{"compound": "K₂Ba₂Ni₃TeO₁₂", "space_group": "P3̄m1", "method": "r2SCAN+U", "E_form [eV per atom]": -1.6}